Simulation summary

| Formula | Case | Functional | Remark | Shortest distance from the molecule's Ru to the surface's O [Å] | Precursor Ru height relative to the top of the undisturbed layer (highest heavy atom) [Å] | Q_Bader(adsorbate) [e] |
|---|---|---|---|---|---|---|
| methylated a-SiO2 slab modeling SiOCH, bearing 2.8 Si-CH3 groups and 1.4 OH groups per nm² | RuO4 adsorbed on a full inhibitor layer of (dimethylamino)trimethylsilane (bound by SiMe3(NMe2) + H* → SiC3H9* + C2H7N; 0.7 per nm²), in-plane cell area 1.45 nm² | r²SCAN+rVV10 | one patch of a glass that a learned potential made; the slab may have a lower form | 3.45 | -3.1 | -0.05 |